{"compound": "orthorhombic MgHf2O5", "space_group": "Cmcm", "method": "HSE06@PBE", "calculated band gap [eV]": 6.5}
{"compound": "rutile vanadium dioxide(100) slab", "space_group": "P42/mnm", "system": "11.4 Å thick", "method": "PET-OMat-S (machine-learned potential)", "surface energy [J/m²]": 1.0}
{"compound": "tetragonal CrFeNiCu", "space_group": "P4mm", "method": "DFT (PBEsol)", "net moment [μB per atom]": 0.6}
{"compound": "o-hafnium oxide(100) slab", "space_group": "Pca21", "system": "13.2 Å thick", "method": "DFT-LDA", "remark": "doubtful: it includes the strain energy of another functional's geometry", "surface energy [J/m²]": 2.1}
{"compound": "hexagonal Ga3NO3(0001) slab", "space_group": "P63/m", "system": "7.8 Å thick", "method": "PBE+D3(BJ)", "electron affinity [eV]": 4.6}
{"compound": "orthorhombic TaWO4(100) slab", "space_group": "Cmmm", "system": "3.5 Å thick", "method": "DFT (PBEsol)", "surface energy [J/m²]": 1.4}
{"compound": "cubic CaRbF3", "space_group": "Pm-3m", "method": "DFT (PBE)", "mean electronic relative permittivity": 2.119, "long-wavelength refractive index (mean over directions)": 1.456, "birefringence (extraordinary less ordinary index)": 0.000}
{"compound": "rhombohedral Cd2SSe(11-20) slab", "space_group": "R3m", "system": "4.2 Å thick", "method": "DFT (PBEsol)", "mean distance to the nearest neighbour [Å]": 2.476, "distance between the film's outermost nuclei [Å]": 2.705, "shortest distance between two atoms [Å]": 2.442}
{"compound": "monoclinic SnSi3O8", "space_group": "C2/m", "system": "neutral V_Si (site 2 of 2), 48-atom host supercell", "method": "r2SCAN meta-GGA", "net spin moment of the cell [μB]": 4, "largest spin moment on one atom [μB]": 0.633}
{"compound": "NaFeAs", "space_group": "P4/nmm", "system": "(100) surface, 5.9 Å film", "method": "DFT (PBE)", "remark": "doubtful", "surface energy [J/m²]": 0.9}
{"compound": "rhombohedral IrCo6", "space_group": "R-3", "method": "DFT-LDA", "density of states within about 0.4 eV of the Fermi level [states/eV per atom]": 1.565, "spin polarisation near the Fermi level [%]": -15.43, "largest spin moment on one atom [μB]": 1.356}
{"compound": "orthorhombic TiSi (titanium monosilicide)", "space_group": "Cmmm", "system": "(100) face, 5.4 Å thick", "method": "PET-OMAD-S (machine-learned potential)", "surface energy [J/m²]": 1.7}